First-principles data

With r2SCAN-D4//ωB97X-D3(BJ), we obtain for the gas-phase dissociative ionization e⁻ + Hf(NMe2)2(OH)2 → Hf(NMe2)2(OH) + OH⁺ + 2 e⁻ (remark: not checked against measurements) a thermochemical onset at 0 K of 18.54 eV.

With B2GP-PLYP-D3(BJ)//ωB97X-D3(BJ), we obtain for the gas-phase dissociative electron attachment e⁻ + IrCp(N2) → IrCp⁻ + N2 (remark: not checked against measurements) a thermochemical onset at 0 K of 0.50 eV.

Calculations on the gas-phase dissociative ionization e⁻ + Ta(NEtMe)2 → Ta(NEtMe)⁺ (rearranged) + NEtMe + 2 e⁻ with r2SCAN-D4//ωB97X-D3(BJ) (remark: not checked against measurements; a ground state's spin is unsure) yield a thermochemical onset at 0 K of 10.10 eV.

With CCSD(T)//ωB97X-D3(BJ), we obtain for the dissociative attachment of a free electron to SiF3Br (gas phase, products SiF3⁻ and Br) (remark: not checked against measurements) a thermochemical onset at 0 K of 1.86 eV.

Calculations on the gas-phase EI fragmentation MoH6 + e⁻ → [MoH5]⁺ (rearrangement ion) + H + 2e⁻ with CCSD(T)//ωB97X-D3(BJ) (remark: not checked against measurements) yield a thermochemical onset at 0 K of 10.14 eV.

Calculations on the gas-phase dissociative ionization e⁻ + BMe2Et → BMeEt + CH3⁺ + 2 e⁻ with B2GP-PLYP-D3(BJ)//ωB97X-D3(BJ) (remark: not checked against measurements) yield a thermochemical onset at 0 K of 14.07 eV.

With ωB97M-V//ωB97X-D3(BJ), we obtain for the gas-phase dissociative electron attachment e⁻ + C3F8 → n-C3F7 + F⁻ (parent molecule: octafluoropropane) (remark: not checked against measurements) a thermochemical onset at 0 K of 1.99 eV.

Calculations on the gas-phase ion-pair dissociation e⁻ + CF3CH2CHF2 → CF3CH2CHF⁺ + F⁻ + e⁻ (parent molecule: 1,1,1,3,3-pentafluoropropane) with B2GP-PLYP-D3(BJ)//ωB97X-D3(BJ) (remark: not checked against measurements) yield a thermochemical onset at 0 K of 10.14 eV.

With r2SCAN-D4//ωB97X-D3(BJ), we obtain for dissociative electron attachment to gas-phase TaBr5 yielding Br⁻ and TaBr4 (remark: not checked against measurements) a thermochemical onset at 0 K of -0.33 eV.

Calculations on the gas-phase dissociative electron attachment e⁻ + Mo(NtBu)(OH)2 → Mo(OH)2⁻ + NtBu with ωB97M-V//ωB97X-D3(BJ) (remark: not checked against measurements; a ground state's spin is unsure) yield a thermochemical onset at 0 K of 3.90 eV.

Calculations on the gas-phase dissociative ionization e⁻ + InMe2(StBu) → InMe(StBu)⁺ + CH3 + 2 e⁻ with ωB97M-V//ωB97X-D3(BJ) (remark: not checked against measurements) yield a thermochemical onset at 0 K of 8.77 eV.

With r2SCAN-D4//ωB97X-D3(BJ), we obtain for the gas-phase ion-pair dissociation e⁻ + MoF2Cl → MoF2⁺ + Cl⁻ + e⁻ (remark: not checked against measurements) a thermochemical onset at 0 K of 9.53 eV.

Calculations on the gas-phase dissociative ionization e⁻ + SnCpCl3 → SnCpCl2⁺ + Cl + 2 e⁻ with ωB97M-V//ωB97X-D3(BJ) (remark: not checked against measurements) yield a thermochemical onset at 0 K of 11.03 eV.

Calculations on the HCHO⁺ + H + 2e⁻ channel in electron ionization of gaseous OCH3 (parent molecule: methoxy radical) with r2SCAN-D4//ωB97X-D3(BJ) (remark: not checked against measurements) yield a thermochemical onset at 0 K of 11.71 eV.

Calculations on the gas-phase electron-impact dissociative ionization ZrF(OH) + e⁻ → F⁺ + Zr(OH) + 2e⁻ with PBE0-D3(BJ)//ωB97X-D3(BJ) (remark: not checked against measurements; a ground state's spin is unsure) yield a thermochemical onset at 0 K of 24.17 eV.

Calculations on the gas-phase ion-pair formation e⁻ + GaMeBr → GaMe⁺ + Br⁻ + e⁻ with PBE0-D3(BJ)//ωB97X-D3(BJ) (remark: not checked against measurements) yield a thermochemical onset at 0 K of 6.94 eV.

With B2GP-PLYP-D3(BJ)//ωB97X-D3(BJ), we obtain for the gas-phase electron-impact dissociative ionization BF2I + e⁻ → F⁺ + BFI + 2e⁻ (remark: not checked against measurements) a thermochemical onset at 0 K of 24.41 eV.

Calculations on the gas-phase ion-pair dissociation e⁻ + ZrCl2(OH)2 → ZrCl(OH)2⁺ + Cl⁻ + e⁻ with r2SCAN-D4//ωB97X-D3(BJ) (remark: not checked against measurements) yield a thermochemical onset at 0 K of 8.34 eV.

With r2SCAN-D4//ωB97X-D3(BJ), we obtain for the WCl3⁺ + O + 2e⁻ channel in electron ionization of gaseous WOCl3 (remark: not checked against measurements; a ground state's spin is unsure) a thermochemical onset at 0 K of 15.31 eV.

With ωB97M-V//ωB97X-D3(BJ), we obtain for the OH⁺ + WO2(OH) + 2e⁻ fragmentation channel of gas-phase WO2(OH)2 under electron impact (remark: not checked against measurements) a thermochemical onset at 0 K of 18.05 eV.

With ωB97M-V//ωB97X-D3(BJ), we obtain for the gas-phase dissociative ionization e⁻ + AlMe2(nPr) → AlMe2⁺ + nPr + 2 e⁻ (remark: not checked against measurements) a thermochemical onset at 0 K of 9.41 eV.

With ωB97M-V//ωB97X-D3(BJ), we obtain for the gas-phase dissociative electron attachment e⁻ + AsMe2Ph → AsMe2 + Ph⁻ (remark: not checked against measurements) a thermochemical onset at 0 K of 2.10 eV.

Calculations on the gas-phase dissociative electron attachment e⁻ + SnH2Et2 → SnH2Et⁻ + C2H5 with ωB97M-V//ωB97X-D3(BJ) (remark: not checked against measurements) yield a thermochemical onset at 0 K of 0.98 eV.

With ωB97M-V//ωB97X-D3(BJ), we obtain for dissociative electron attachment to gas-phase RhBr(CO)2 yielding Br⁻ and Rh(CO)2 (remark: not checked against measurements) a thermochemical onset at 0 K of -0.14 eV.

With r2SCAN-D4//ωB97X-D3(BJ), we obtain for dissociative electron attachment to gas-phase ReO3(NH2) forming NH2⁻ and ReO3 (remark: not checked against measurements) a thermochemical onset at 0 K of 3.51 eV.

Calculations on the gas-phase DEA channel MoO2(NH2)2 + e⁻ → MoO2(NH2)⁻ + NH2 with ωB97M-V//ωB97X-D3(BJ) (remark: not checked against measurements) yield a thermochemical onset at 0 K of 2.01 eV.

With PBE0-D3(BJ)//ωB97X-D3(BJ), we obtain for the gas-phase dissociative electron attachment e⁻ + GeCl2(OEt) → GeCl2⁻ + OEt (remark: not checked against measurements; a structure keeps a stray imaginary mode) a thermochemical onset at 0 K of 0.14 eV.

Calculations on the gas-phase ion-pair dissociation e⁻ + NiOCl → NiO⁺ + Cl⁻ + e⁻ with CCSD(T)//ωB97X-D3(BJ) (remark: not checked against measurements; some of this molecule's thresholds have a large triples correction) yield a thermochemical onset at 0 K of 9.21 eV.

With ωB97M-V//ωB97X-D3(BJ), we obtain for the gas-phase ion-pair dissociation e⁻ + ZnH(NiPr2) → Zn(NiPr2)⁺ + H⁻ + e⁻ (remark: not checked against measurements; a ground state's spin is unsure) a thermochemical onset at 0 K of 9.75 eV.

With PBE0-D3(BJ)//ωB97X-D3(BJ), we obtain for the gas-phase dissociative ionization e⁻ + ZnEt(OSiH3) → ZnEt⁺ + SiH3O + 2 e⁻ (remark: not checked against measurements) a thermochemical onset at 0 K of 11.41 eV.

Calculations on the gas-phase dissociative ionization e⁻ + Ru(EtCp)Me → RuMe⁺ + EtCp + 2 e⁻ with PBE0-D3(BJ)//ωB97X-D3(BJ) (remark: not checked against measurements; a ground state's spin is unsure) yield a thermochemical onset at 0 K of 11.21 eV.

With PBE0-D3(BJ)//ωB97X-D3(BJ), we obtain for the gas-phase dissociative ionization e⁻ + SnEtCl2 → SnEtCl + Cl⁺ + 2 e⁻ (remark: not checked against measurements) a thermochemical onset at 0 K of 15.68 eV.